Q: What does ωB97M-V/SMD//B3LYP-D4 give for scission of the Zn-O linkage in Zn(OH)(H2O)2-OIn(OH)2(H2O), a cluster model for an oxide containing In, Ga, Zn or Sn such as IGZO or ITO, by H2C2O4 in water (plus 3 explicit H2O, etchant conc. 1 M, route beginning with attachment of the incoming group to the metal) (remark: this method missed its lab check; includes the metal's uptake of water; the metal may hold too few waters; forms with a further bridge, which can be much lower, were left out)?
A: The ΔE‡_el (separated reactants → TS1, Zn-O bond formation) is -153.9 kJ mol⁻¹, the electronic energy of the 1st intermediate (target bond intact, non-water ligand added to the metal) minus the sum of the electronic energies of the isolated reactants is -179.1 kJ mol⁻¹ and the second-transition-state electronic energy ΔE measured from the isolated reactants (Zn–O bond making) is -167.0 kJ mol⁻¹.

Task: estimate the ωB97M-V/SMD//B3LYP-D4 result for the aqueous cleavage of the Si-C bond of SiF3-CH2OH (a cluster model of a low-k film, as made or after a plasma) by HF2⁻ (3 further explicit waters, etchant at 1 mol/L, associative path) (remark: this method missed its lab check; no saddle was found, so a constrained structure stands in for it).
Answer: ΔE‡_el (separated reactants → TS1, Si-F bond formation) -29.5 kJ mol⁻¹

Q: What does ωB97M-V/SMD//B3LYP-D4 give for the aqueous cleavage of the Si-C bond of Si(OH)F2-CH3 (a cluster model of a low-k organosilicate) by two HF (3 further explicit waters, etchant at 1 mol/L, its parts already together, associative path) (remark: this method missed its lab check; a structure keeps a stray imaginary mode)?
A: The electronic energy of the first transition state relative to the separated reactants (2 Si-F bonds form and 3 H transfers) is 72.0 kJ/mol.

Task: estimate the ωB97M-V/SMD//B3LYP-D4 result for the aqueous cleavage of the Si-H bond of Si-H on the dimer of a nine-atom cage cut from Si(100) and capped with H (a cluster model of silicon) by F⁻ (1 M etchant, 3 more waters treated explicitly, associative channel) (remark: this method missed its lab check).
Answer: ΔE‡_el (separated reactants → TS1, Si-F bond formation) 4.3 kJ mol⁻¹, relative electronic energy of the adduct intermediate (separated reactants set to zero) -12.8 kJ mol⁻¹ and electronic energy change from the separated reactants to the second transition state, in which the Si–H bond is cleaved and H is transferred 89.3 kJ mol⁻¹

Task: estimate the ωB97M-V/SMD//B3LYP-D4 result for Si-Si cleavage by OH⁻(aq) in SiGe modeled as the SiF3-Si(GeH3)3 cluster (1 M etchant, 3 more waters treated explicitly, associative channel) (remark: this method missed its lab check).
Answer: electronic energy of the first transition state (Si–O bond formation with 2 hydrogen transfers) with respect to the isolated reactants -21.1 kJ mol⁻¹, ΔE_el (separated reactants → INT1 adduct) -150.0 kJ mol⁻¹, second-transition-state electronic energy ΔE measured from the isolated reactants (Si–O bond making) -117.9 kJ mol⁻¹, electronic energy ΔE of intermediate 2 (adduct) referenced to the free reactants -125.8 kJ mol⁻¹, electronic energy of the third transition state relative to the separated reactants (Si-Si breaks) -100.6 kJ/mol and ΔE_elec of I3 relative to the reactant asymptote, bond broken and new group on the central atom -124.7 kJ mol⁻¹

Task: estimate the ωB97M-V/SMD//B3LYP-D4 result for the attack of aqueous HF2⁻ that breaks the Si–Si bond of the Si cluster model SiH3-SiH3 (+1 explicit H2O, [etchant] = 1 M, associative route) (remark: this method missed its lab check; the vibrations don't confirm a saddle; with so few waters the separated reactants lie too high, so the etchant seems too reactive).
Answer: ΔE‡_el (separated reactants → TS1, Si-F bond formation) 8.0 kJ mol⁻¹